Simulation summary

Calculations on the Si(Al)–Zn(Al) pair in α-alumina (charge -1, spin 1/2, about C1 symmetry, nucleus: Al with 6 O at 1.84 to 1.97 Å, 3.37 Å from the atom with the most spin) with HSE06 (remark: this charge is never the stable one; the isotropic part lacks core polarization) yield a smallest-magnitude principal component of A(²⁷Al) of 17.1 MHz, an intermediate-magnitude principal value of the ²⁷Al hyperfine tensor of 17.2 MHz and a largest-magnitude principal value of the ²⁷Al hyperfine tensor of 20.4 MHz.